- MoSi2-type Hf2Cu (I4/mmm): vdW-DF-C09 (remark: without LO-TO splitting) highest phonon wavenumber at q = 0 (without LO–TO splitting) 165 cm⁻¹
- zinc-blende SiGe (F-43m): r2SCAN calculated lowest direct band-gap energy E$_{dir}$ 2.143 eV
- tetragonal MoReLi$_{12}$N$_8$ (P-4m2): PET-OMat-S (machine-learned potential) frequency of the lowest Γ-point optical mode (negative values denote imaginary frequencies) 144.2 cm⁻¹
- MnPS$_3$ (manganese phosphorus trisulfide), sheet: PBEsol workfunction 4.46 eV
- rhombohedral barium titanate, ε_[0001] = +1%, uniaxial: rigid-ion Morse (force field) (remark: doubtful) strain-induced change in total energy 1.224 meV per atom, stress along the uniaxial loading direction (positive for tension) 3.047 GPa
- orthorhombic ZnTeO$_4$ (Pnma): MACE-MPA-0 (machine-learned potential) frequency of the lowest Γ-point optical mode (negative values denote imaginary frequencies) -51.46 cm⁻¹
- monoclinic In$_3$Sc$_2$YN$_6$ (C2): PET-OMat-S (machine-learned potential) frequency of the lowest Γ-point optical mode (negative values denote imaginary frequencies) 112.7 cm⁻¹
- orthorhombic ordered Hf$_{0.5}$Ti$_{0.5}$Si (Pmc2$_1$): PBEsol E$_{form}$ -0.85 eV/atom
- CaRuO3 (Pnma), -1.6% uniaxial strain along [100]: PBEsol d$_{max}$ from Ca to its first coordination shell 2.660 angstrom, average Poisson strain 0.665 %
- tetragonal Pb$_3$Si (P-4m2): SevenNet-0 (machine-learned potential) (remark: doubtful: it relaxed to a cell whose proportions differ from the given one's by over 8%) elastic constant C$_{44}$ 3.38 GPa, Poisson's ratio (Voigt–Reuss–Hill average) 0.435, v$_L$ (polycrystal) 2.144 km/s, shear sound speed (polycrystalline) 0.729 km/s, elastic-constant Debye temperature T$_D$ 73.81 K
- tetragonal InScYN$_3$ (I4mm), biaxial ε$_∥$ = -3%, (100) plane: PBE atomic volume 12.7 Å3/atom
- SbGa3Al2N6 (P3m1): PBEsol density of states within about 0.4 eV of the Fermi energy 0.203 states/eV per atom